formula; space group; system; method; remark; result
2H-WSe2; P63/mmc; Sn on Se's site; HSE06; -; minimum stable charge state -2 e
monoclinic zirconium(IV) oxide; P2₁/c, monoclinic; lanthanum-on-zirconium substitution (La(Zr)), charge 0, spin 1/2, about C1 symmetry, nucleus: Zr with 7 O at 2.03 to 2.33 Å, 3.93 Å from the atom with the most spin; DD-PBE0 on HSE06 geometries; a lower, rearranged state exists; "⁹¹Zr nuclear quadrupole coupling constant (NQCC) 23.8 MHz; Voronoi spin population of the atom 0.005 electrons"
elemental silicon-I; -; complex of a silicon self-interstitial and a substitutional tin impurity (Siᵢ–Sn(Si)), charge +1, spin 1/2, about Cs symmetry, nucleus: Sn with 5 Si at 2.52 to 2.68 Å, part of the defect, 2.68 Å from the atom with the most spin; PBEsol on HSE06 geometries; "this charge is never the stable one; rough, as it's sensitive to the k-mesh; the isotropic part lacks core polarization"; "isotropic component of the tin-119 hyperfine tensor -27.5 MHz; anisotropic part (A∥ − a)/2 of the ¹¹⁹Sn hyperfine interaction -3.33 MHz"
clean Ge(001)-2×1; -; "reaction GeH4(g) → GeH3* + H* (dissociative adsorption; GeH3 goes to the Sn atom and H to the Ge atom) at neighbouring atoms of two dimers in one row (bare Ge and bare Sn), 2.56 nm² cell"; RPBE//r2SCAN+rVV10; r2SCAN+rVV10 missed its lab check on barriers; "Ea from the adsorbed state 0.58 eV; transition-state energy relative to the separated reactants 0.78 eV; barrier for the reverse reaction 1.28 eV; energetic span of the reaction path (largest rise from any state to a later one) 0.78 eV"
AlIr; Pm-3m, cubic; free-standing [111] nanowire (d = 1.33 nm), wire stoichiometry Al₂₇Ir₂₇, 54 atoms in the 1D unit cell, temperature 300 K, axial current flow; RPBE on rescaled r2SCAN geometries; "not checked against measurements; functionals differ widely on its moments; its moments gain little, and may vanish with more k-points; the k-mesh may miscount a channel"; "ballistic conductance Gb with EF shifted by -0.2 eV 7.18 G₀; ballistic conductance Gb with EF shifted by -0.1 eV 6.61 G₀; ballistic conductance Gb with EF shifted by +0.1 eV 5.45 G₀; ballistic conductance Gb with EF shifted by +0.2 eV 4.54 G₀"
F-covered Ir(111) at a coverage of 23.6 F atoms/nm², starting from the clean surface; -; removal of one surface atom as IrF6(g), 0.76 nm² supercell; r2SCAN+rVV10; "not checked against measurements; a rebuilt layer, which a real surface needn't reach; an upper bound"; removal energy at the easiest site found, with any ligands taken from the surface 2.37 eV
non-crystalline In–Ga–Zn oxide with [In]:[Ga]:[Zn] = 1:1:2; -; metal atom (of those within 4 Å) whose 1s level changes most at interstitial H (charge +1); LAK on r2SCAN geometries; "such values missed their lab check; a learned potential made the glass"; "average magnitude of C_Q(⁷¹Ga) over 7 such Ga sites 17.4 MHz; ⁷¹Ga QCC magnitude (C_Q), min. of 7 sites where the metal is Ga 7.0 MHz; ⁷¹Ga nuclear quadrupole coupling constant C_Q (largest absolute value, 7 sites with Ga in that position) 27.8 MHz; ⁷¹Ga NMR C_Q magnitude spread (1σ, 7 sites where that atom is Ga) 6.6 MHz"
SiHF₂* → SiF₂* + H* step on the Si-terminated IrSi(011) slab (axes b < a < c); -; -; r2SCAN+rVV10//rev-vdW-DF2; "the same calculation in rev-vdW-DF2 missed its lab check; the barrier may be far too high, as the path may not begin at the reactant's lowest pose"; reaction barrier measured from the adsorbed reactant 0.45 eV